* AlNbO4 (I41md), +1.5% shear, axes [001] and [100]: HSE06 average nearest-neighbor distance 1.887 Å, shortest bond length from Nb to its first coordination sphere 1.901 Å, maximum first-shell bond length around niobium 2.073 Å
* ordered AlSb0.25P0.75 (P21), in the unit cell of Al4SbAs3: HSE06 average nearest-neighbor distance 2.409 Å, mean bond length between the P site and its 4 nearest neighbours 2.483 Å
* MnSnF6 (P-1), in the unit cell of CuSnF6: HSE06 average nearest-neighbor distance 1.976 Å, mean bond length between the Mn site and its 4 nearest neighbours 2.063 Å
* Dy2ScInO (P4/mmm): PBEsol average nearest-neighbor distance 2.487 Å
* CdCN2 (R-3m), +1.5% shear, axes [0001] and [11-20]: HSE06 average nearest-neighbor distance 1.515 Å, shortest bond length from C to its first coordination sphere 1.226 Å, maximum first-shell bond length around carbon 1.226 Å
* ordered CaMgAu2Al0.5Ga0.5 (C222), -4.5% biaxial (010) strain at constant perpendicular cell length: r2SCAN average nearest-neighbor distance 2.690 Å, shortest bond length from Al to its first coordination sphere 2.569 Å, maximum first-shell bond length around aluminum 2.828 Å
* tetragonal YOF, +3% shear, axes [110] and [001]: r2SCAN average nearest-neighbor distance 2.303 Å, shortest bond length from O to its first coordination sphere 2.231 Å, maximum first-shell bond length around oxygen 2.240 Å
* GaAlSb2 (P3m1), +2% uniaxial strain along [0001], other dimensions held: HSE06 average nearest-neighbor distance 2.674 Å, shortest bond length from Al to its first coordination sphere 2.675 Å, maximum first-shell bond length around aluminum 2.719 Å
* Ga2AlP3 (P3m1), in the unit cell of Ga2AlAs3: HSE06 average nearest-neighbor distance 2.457 Å, mean bond length between the P site and its 4 nearest neighbours 2.461 Å
* FeSi (P6/mmm), in the unit cell of FeGe: r2SCAN average nearest-neighbor distance 2.502 Å, mean bond length between the Si site and its 6 nearest neighbours 2.509 Å
* K2GaCoO4 (Pm), in the unit cell of K2AuCoO4: HSE06 average nearest-neighbor distance 2.062 Å, mean bond length between the Ga site and its 4 nearest neighbours 1.909 Å
* As2SnSe5 (P1), on the lattice of Sb2SnSe5: rVV10 average nearest-neighbor distance 2.501 Å, mean bond length between the As site and its 3 nearest neighbours 2.490 Å